First-principles data

With DFT-HSE06, we obtain for V2W7 in P-3m1 a computed electronic band gap of 0.00 eV.